adsorbed Sb monomer on clean α-Al₂O₃(0001) by r²SCAN+rVV10 -> distance to the nearest O atom (at its lowest site) 2.16 Å, height above the clean surface's outermost atom (at its lowest site) 2.01 Å, Bader charge (at its lowest site) 0.00 e, magnitude of its Hirshfeld spin moment (at its lowest site) 0.86 μB
a single Rh adatom on bare monoclinic HfO2(-111) by r²SCAN+rVV10 (remark: the adatom is metastable, as it's lower once it enters or rearranges the surface) -> distance to the nearest O atom (at its lowest site) 2.03 Å, height above the clean surface's outermost atom (at its lowest site) 0.57 Å, Bader charge (at its lowest site) 0.10 e, magnitude of its Hirshfeld spin moment (at its lowest site) 0.87 μB